| Compound | Case | Theory | Remark | Result |
|---|---|---|---|---|
| a-SiO2 with 4.1 Si-CH3 groups/nm² | etch step (*O)3Si(CH3) + HCl(g) → (*O)2SiCl(CH3) + *OH (HCl breaking the Si-O back bond), at the Si that starts bonded to O at 1.62, O at 1.64, O at 1.67 and C at 1.85 Å, whose 1.62 Å bond breaks, 1.45 nm² cell | r2SCAN+rVV10 | not checked against measurements; may include the release of crowding strain; one patch of a glass that a learned potential made; one site of one small amorphous model | energy change on forming the product from the separated reactants 0.61 eV |
| Co(0001): cyclo[CCHCH2CH2CHCH]* → cyclo[CCHCH2CHCHCH]* + H* | - | RPBE//rev-vdW-DF2 | not checked against measurements | ΔE_r (each adsorbed species calculated separately) -0.10 eV |
| SiH2CH3(ads) → CH3(ads) + SiH2(ads) on C49-TiSi2(021) (Si termination, a < c < b) | - | r2SCAN+rVV10//rev-vdW-DF2 | not checked against measurements | ΔE_r (each adsorbed species calculated separately) -0.15 eV |
| Si46N32C26H28 model of a-SiCN:H at 21 at% H | reaction Si-N + HF → Si-F + H-N of one molecule with one Si-N bond, at one 1.81 Å bond picked for a low transition state, with the attacked Si bonded to 2 N and 2 C, and the leaving N to 3 Si at angles of 95° and 130° to the bond | rev-vdW-DF2 on r2SCAN+rVV10 geometries | the same calculation in r2SCAN+rVV10 missed its lab check on reaction energies; the glass is a bond-switching model; this glass's gap and easiest reactions may be those of defects | reaction energy relative to the gas-phase molecule and the pristine glass (negative = exothermic) -0.90 eV |
| elementary step CH3* → CH2* + H* at the Al/Co-terminated (110) surface of CoAl | - | rev-vdW-DF2 | not checked against measurements | ΔE_r (each adsorbed species calculated separately) -0.11 eV |
| CH3C(O)O(a) → CH2C(O)O(a) + H(a) on the Ru(10-15) facet | - | rev-vdW-DF2 | not checked against measurements | ΔE_r (each adsorbed species calculated separately) 0.16 eV |
| Si40C44H60 model of a-SiC:H at 42 at% H | reaction Si-CH3 + HCl → Si-Cl + CH4 of one molecule with one Si-CH3 bond, at one 1.89 Å bond picked as typical, with the attacked Si bonded to 3 C and 1 Si, and the leaving C to 3 H and 1 Si at angles of 107°, 107° and 119° to the bond | rev-vdW-DF2 on r2SCAN+rVV10 geometries | the same calculation in r2SCAN+rVV10 missed its lab check on reaction energies; the glass is a bond-switching model | ΔE_rxn (vs. free molecule + empty glass, by-product removed to the gas phase, negative = favourable) -1.27 eV |
| non-crystalline ZrO2 | reaction Zr-O + H2 → Zr-H + H-O of one molecule with one Zr-O bond, at one 2.12 Å bond picked as typical, with the attacked Zr bonded to 7 O, and the leaving O to 3 Zr at angles of 107° and 108° to the bond | rev-vdW-DF2 on r2SCAN+rVV10 geometries | the same calculation in r2SCAN+rVV10 missed its lab check on reaction energies; a learned potential made the glass; other bonds change too; the search is unsure in glasses with a metal; the attacked bond doesn't fully break | reaction energy relative to the gas-phase molecule and the pristine glass (negative = exothermic) 1.58 eV |
| a-Al2O3 with an OH site density of 7.2 sites/nm² | reaction Hf(MeCp)2Me2 → Hf(MeCp)2Me* + Me* (Hf(MeCp)2Me2 = dimethylbis(methylcyclopentadienyl)hafnium), 2.22 nm² cell | optB88-vdW//r2SCAN+rVV10 | not checked against measurements; one patch of a glass that a learned potential made; the slab has a lower form | reaction energy from the separated reactants to the adsorbed products, with the surface annealed -0.52 eV |
| CH2CHCC(a) → CHCHCC(a) + H(a) on the Mo(111) facet | - | RPBE//rev-vdW-DF2 | not checked against measurements | ΔE_r (each adsorbed species calculated separately) -0.24 eV |
| reaction Rh(hfac)(CO)2* → Rh(CF3C(O)CC(CF3)O)(CO)2* + H* on Rh(211) | hfac: hexafluoroacetylacetonate | RPBE//rev-vdW-DF2 | this method puts whole depositions too far uphill | ΔE_r (each adsorbed species calculated separately) -0.29 eV |
| the reaction Ni(Me-amd)* → Ni(CH3NC(CH3)NCH2)* + H* on Ni-terminated δ-Ni2Si(100) (axes b < a < c) | Me-amd: N,N'-dimethylacetamidinate | r2SCAN+rVV10//rev-vdW-DF2 | this method puts whole depositions too far uphill | ΔE_r (each adsorbed species calculated separately) 0.26 eV |
| clean (111) surface of platinum | reaction Ru(PhEt)(Et-chd) → Ru(Et-chd)* + PhEt* (Ru(PhEt)(Et-chd) = (1-ethyl-1,4-cyclohexadiene)(ethylbenzene)ruthenium), 1.07 nm² cell | rev-vdW-DF2//r2SCAN+rVV10 | not checked against measurements; its electronic state is in doubt | reaction energy from the separated reactants to the adsorbed products, with the surface annealed -3.01 eV |
| reaction Ti(N(CH3)2)2Cl* + Al(CH3)3Cl* → Ti(N(CH3)2)2(CH3)Cl* + Al(CH3)2Cl* on Al-terminated γ-TiAl(110) | - | RPBE//rev-vdW-DF2 | this method puts whole depositions too far uphill | ΔE_r (each adsorbed species calculated separately) 0.04 eV |
| β-Si3N4(0001) with 6.0 NH2 and 6.0 NH per nm² | etch step (*N)2SiF2 + H2O(g) → (*N)SiF2(OH) + *NH (H2O breaking the Si-N back bond; once the site has reacted with 1 HF; the site also has a dative bond to *NH2), 1.50 nm² cell | HSE06-D3(BJ)//r2SCAN+rVV10 | not checked against measurements; other bonds change too | minimum ΔE_rxn over the sites sampled (separated reactants → product) -1.12 eV |
| a-TiO2 with an OH site density of 4.1 sites/nm² | reaction O-[C6H11]* + MoCl5 → O-MoCl4* + [C6H11]Cl at a full inhibitor layer of 3-hexyne (bound by hexyne + H* → C6H11*; 2.7 per nm²), 1.46 nm² cell | r2SCAN+rVV10 | not checked against measurements; one patch of a glass that a learned potential made; the separated products may be too high | overall reaction energy, separated reactants to separated products -0.77 eV |